Formula, Space group, System, Method, Remark, Result
alpha-quartz silicon(IV) oxide, "P3_221, No. 154", "Sn at the Si position paired with Hf at the Si position (SnSi–HfSi), charge +1, spin 1/2, about C1 symmetry, nucleus: O with 1 Si at 1.61 Å and 1 Hf at 1.89 Å, 2.54 Å from the atom with the most spin", PBEsol on HSE06 geometries, -, isotropic ¹⁷O HFCC -4.24 MHz; anisotropic ¹⁷O hyperfine coupling constant b (A∥ = a + 2b) -12.3 MHz; CQ(¹⁷O) -2.28 MHz; Voronoi spin population of the atom 0.075 electrons
monoclinic hafnium dioxide, "P2_1/c, No. 14", "interstitial Li atom paired with Lu at the Hf position (Li_i–Lu_Hf), in its lowest form at each charge", HSE06 hybrid DFT, not checked against measurements, "(+/0) charge transition level above the VBM 0.28 eV; pressure dependence of the (+1/0) level above EV, d(ET − EV)/dP -9 meV/GPa; rate of change with pressure of EC − ET for the (+1/0) level 10 meV/GPa"